In_6 on Mo(110)-(2×1)-O (0.5 ML, threefold hollow sites), most stable isomer lying flat on the surface | r²SCAN+rVV10 | shortest intracluster In–In distance 3.06 Å | minimum distance to surface O atoms 2.38 Å | cluster net charge from Bader analysis 2.06 e | Hirshfeld-partitioned net spin moment on the supported cluster 0.0 Bohr magnetons | E$_{adh}$, frozen free-cluster reference (positive = bound) 11.00 eV